Simulation summary

SiO2 [P6222]; WC (remark: doubtful: it includes the strain energy of another functional's geometry); energy relative to the C2/c phase: 5.52 meV per atom